Simulation summary

According to rev-vdW-DF2//r2SCAN+rVV10, the reaction [C2H3O2]* + MoOCl4 → Cl* + [C2H3O2]MoOCl3 at a full inhibitor layer of acetic acid (bound by AcOH + OH* → C2H3O2* + H2O; 3.4 per nm²) on a-SiO2 with an OH site density of 4.1 sites/nm² (1.45 nm² cell) (remark: not checked against measurements; an unconfirmed saddle; one patch of a glass that a learned potential made; the slab has a lower form) has an ETS − E(separated reactants) of 0.86 eV and an activation barrier relative to the adsorbed state of 1.72 eV.

At the ωB97X-D3(BJ) level, gaseous Ru(HCOO)Cp(CO)2 shows an electric dipole magnitude of 6.09 D.

At the r2SCAN+rVV10 level, a substrate-free Hf0.5Zr0.5O2 film with a thickness of 6 cation layers, cut parallel to the (001) plane of the polar Pca21 crystal (polar axis c, Hf and Zr in alternate planes, with 2 × (O replaced by 2 F) on each face per 26 Å² cell, faces named by its polarization as cut) (remark: not checked against measurements; the film left that phase as it relaxed, and what it became depends on the search) shows a percentage change from bulk in the separation of cation layers 1 and 2 (labelled from the positively polarised face) of 11.4 %, a percentage change from bulk in the separation of cation layers 2 and 3 (labelled from the positively polarised face) of -8.1 %, a percentage change from bulk in the separation of cation layers 3 and 4 (labelled from the positively polarised face) of 11.6 %, a percentage change from bulk in the separation of cation layers 4 and 5 (labelled from the positively polarised face) of -8.1 % and a percentage change from bulk in the separation of cation layers 5 and 6 (labelled from the positively polarised face) of 11.4 %.

According to r2SCAN on HSE06 geometries, substitutional magnesium on the silicon site (MgSi) in beta-Si3N4 (P63/m) (charge -1, spin 1/2, about Cs symmetry, nucleus: N with 3 Si at 1.72 to 1.74 Å, 2.76 Å from the atom with the most spin, mean of 2 alike) (remark: in a test radical the isotropic part was over 25% off the all-electron value) has an a_iso(¹⁴N) of 1.00 MHz and a nitrogen-14 anisotropic hyperfine parameter (A∥ − a)/2 of 1.40 MHz.

At the r2SCAN with half a core hole level, an O atom (neighbours Ga at 1.88 Å (which has 5 O), Zn at 1.97 Å (4 O), Zn at 2.12 Å (4 O), Zn at 2.13 Å (4 O)) in amorphous InGaZnO4 quenched at 3 K/ps (defect-free, quenched sample 1, 1 eV broadening, energy scale calibrated to ZnO's measured peak) (remark: not checked against measurements; a learned potential made the glass) shows a maximum cross-section σ_max of the 1st of 3 O K-edge absorption peaks of 1.36 Mb, an absolute height of the 2nd of 3 peaks in the oxygen K-edge absorption spectrum of 1.07 Mb and an O K-edge XANES intensity at the top of peak 3 of 3 (as a cross section) of 0.69 Mb.

According to harmonic transition-state theory on optB88-vdW//rev-vdW-DF2, the reaction HI* → H* + I* on Si-terminated NbSi2(10-12) (remark: the same calculation in rev-vdW-DF2 missed its lab check on barriers; the surface itself rearranges) has a log10(kf/s⁻¹) at 200 °C of 12.1, a log10(kf/s⁻¹) at 300 °C of 12.2, a log10(kf/s⁻¹) at 400 °C of 12.3, a lg(k_rev/s⁻¹) at 300 °C, site-normalised, unit coverages of -2.2 and a common logarithm of the reaction probability per molecule striking the surface from the gas at 300 °C of -0.2.

At the HSE level, substitutional copper on the titanium site (CuTi) in anatase TiO2 (remark: this charge state isn't settled) shows a dNN(Cu–O) at q = +3 of 1.77 Å, a displacement of Cu from the lattice site in charge state +3 of 0.95 Å, a dNN(Cu–O) at q = +2 of 1.78 Å, a displacement of Cu from the lattice site in charge state +2 of 0.44 Å, a dNN(Cu–O) at q = +1 of 1.92 Å and a displacement of Cu from the lattice site in charge state +1 of 0.54 Å.

According to harmonic transition-state theory on optB88-vdW//rev-vdW-DF2, (CH3)3CNH2* decomposition to CH3C(CH2)(CH3)NH2* + H* over Mo/N-terminated β-Mo2N(001) (remark: the same calculation in rev-vdW-DF2 missed its lab check on barriers) has a log10(kf/s⁻¹) at 200 °C of 5.8, a log10(kf/s⁻¹) at 300 °C of 6.9, a log10(kf/s⁻¹) at 400 °C of 7.7, a lg(k_rev/s⁻¹) at 300 °C, site-normalised, unit coverages of 5.2 and a common logarithm of the reaction probability per molecule striking the surface from the gas at 300 °C of 0.0.

According to optB88-vdW//r2SCAN+rVV10, bis(2,4-dimethylpentadienyl)ruthenium adsorbed on a full inhibitor layer of aniline (bound by aniline → C6H6N* + ½ H2; 1.9 per nm²), less one molecule per cell, on clean ruthenium (0001) surface (1.57 nm² cell) (remark: not checked against measurements) has an energy of molecular adsorption, with negative values meaning bound of -1.82 eV.

At the r2SCAN + a Boltzmann size-effect model level, β1-NiZn (P4/mmm) ((100) top surface, current along [010], single crystal with fully diffuse surfaces) (remark: not checked against measurements; its bulk resistivity comes from a calculation that missed its lab check) shows a 295 K resistivity of a 5 nm-thick film of 23.4 uOhm cm, a 295 K resistivity of a 10 nm-thick film of 14.5 uOhm cm and a 295 K resistivity of a 20 nm-thick film of 9.66 uOhm cm.

At the transition-state theory on r2SCAN+rVV10 level, the reaction SiH3(nBu) → SiH2(nBu)* + H* (SiH3(nBu) = butylsilane) on a-Al2O3 with an OH site density of 7.2 sites/nm² (1.11 nm² cell, gas at 10 Pa) (remark: this method missed its lab check on sticking probabilities; includes a surface proton's move; one patch of a glass that a learned potential made; the slab has a lower form; with estimated vibrations) shows a log10 of the prefactor of the reaction from the adsorbed state in s⁻¹ at 250 °C of 11.0 and a log10 of the forward rate constant from the adsorbed state (s⁻¹) at 250 °C of 1.8.

According to r2SCAN+rVV10, ClF3 adsorbed on a bare NiAl(110) slab (coverage 1.08 per nm², reacted: split into Cl (on Al and Ni) and 3 × F (on Al), 3 Cl-F bonds opened) has a total Bader charge on the initial adsorbate atoms of -3.40 e and a Δφ upon adsorption of 1.01 eV.

According to PBE0-D3(BJ), the gas-phase reaction ReF5 → ReF4 + F has a Re-F bond length to the leaving ligand in the reactant of 1.892 Å, a total Mayer-Wiberg bond order to the leaving ligand of 0.67, a relaxed force constant of the bond that breaks of 445 N/m, a Q_Bader(L), L = leaving ligand, reactant geometry of -0.63 e and an electronic dissociation energy to unrelaxed fragments of 542 kJ mol⁻¹.

At the r²SCAN level, interstitial Ga in a-SiN:H with 20 at.% H (charge 0, mean over cells' lowest sites) (remark: not checked against measurements; the glass is a bond-switching model; the guest binds to a flaw of the glass in some cells) shows an incorporation energy with respect to bulk Ga of 1.52 eV and a solution energy relative to an isolated Ga atom of -1.31 eV.

At the r²SCAN level, a silver interstitial (Ag_i) in tetragonal Ta4N5 (I4/m) shows a net Bader charge of silver of 0.50 e, an Ag site moment, m(Ag) of 0.0 Bohr magnetons, an Ω_rel of 10.3 Å^3 and a shortest Ag-N interatomic distance of 2.29 Å.

At the r²SCAN level, interstitial O in amorphous In2O3 (remark: a learned potential made the glass; not checked against measurements, and a related check on crystals missed) shows a standard deviation of the ε(0/-2) transition level across defect sites of 0.27 eV and an intersite standard deviation of the height of the (0/-2) level above the top of the valence band of 0.31 eV.

According to r2SCAN+rVV10, NH2 precursor or reactant on a fluorinated monoclinic ZrO2(-111) surface with 18.0 fluorine atoms per nm² (coverage 0.75 per nm², intact) (remark: the surface is metastable, as it has a lower form) has a net charge of the adsorbed species by Bader partitioning of 0.09 e, a shift in the local vacuum level above the surface upon adsorption of -0.60 eV and an absolute Hirshfeld spin moment of the adsorbate of 0.92 Bohr magnetons.

At the transition-state theory on rev-vdW-DF2//r2SCAN+rVV10 level, the reaction SiHCl3(g) → SiHCl2* + Cl* (dissociative adsorption) at the two atoms of one dimer (bare Si and bare Si) on Si(001)-(2×1):H with one P atom in the nearest like top-layer position not directly bonded to the reaction site, which is itself not part of the H coverage (no H on P, 2.36 nm² cell) (remark: r2SCAN+rVV10 missed its lab check on barriers) shows a lg(k/s⁻¹), adsorbed state → TS, at 800 °C of 10.9 and a lg(k/s⁻¹), adsorbed state → TS, at 1000 °C of 11.1.

According to transition-state theory on rev-vdW-DF2//r2SCAN+rVV10, bis(cyclopentadienyl)ruthenium adsorbed on a full inhibitor layer of ethanol (bound by EtOH → C2H5O* + ½ H2; 4.7 per nm²), less one molecule per cell, on clean copper (111) surface (1.48 nm² cell) (remark: not checked against measurements; with estimated vibrations) has an Arrhenius activation energy of molecular desorption at 250 °C of 0.37 eV, a decadic logarithm of the molecular desorption rate constant in s⁻¹ at 150 °C of 11.9 and a decadic logarithm of the molecular desorption rate constant in s⁻¹ at 250 °C of 12.8.

At the r²SCAN level, the (112) coherent twin boundary in cubic Nb (Im-3m) (after sliding sideways from the ideal structure, under 3% tensile strain along the plane's normal, counting the work against that constant stress) (remark: rough) shows an expansion normal to the fault plane of 0.02 Å.

According to HSE, oxygen vacancy near the a-Al2O3/a-SiO2 interface (4.7 Å into the amorphous SiO2 from interface 1, at a site bonded to 2 Si) (remark: one site in one model; shallow levels aren't counted) has a stable charge state at the VBM of amorphous Al2O3 of 2 e and a charge state of lowest formation energy at the conduction band minimum of amorphous Al2O3 of 0.00 e.

According to r2SCAN-D4/SMD//B3LYP-D4 with no outer waters, the aqueous conversion of [Sc(C3H2O4)(H2O)4]⁺ (octahedral, singlet, ligand bound by 2 carboxyl O) to [Sc(C3H2O4)(H2O)6]⁺ (square antiprismatic, singlet, ligand bound by 2 carboxyl O) (balanced by liquid water; ligand, in any protonation state: malonate) (remark: not checked against measurements) has a standard free energy change ΔG° at 25 °C of 19.6 kJ mol⁻¹.

At the HSE level, carbon at a substitutional site next to a single vacancy (CSi–VSi) in Si (charge -1, spin 1/2, about Cs symmetry, nucleus: Si with 3 Si at 2.37 to 2.49 Å, 3.66 Å from the atom with the most spin, mean of 2 alike) (remark: the isotropic part lacks core polarization) shows an A_iso(²⁹Si) of -31.8 MHz and a ²⁹Si dipolar hyperfine coupling T (A∥ = a_iso + 2T) of -2.01 MHz.

At the r²SCAN level, MgO (Fm-3m) (in shear on (110) along [1-10], other stresses relaxed) shows a ρv² of the slowest elastic wave under 14% shear strain of 55.0 GPa.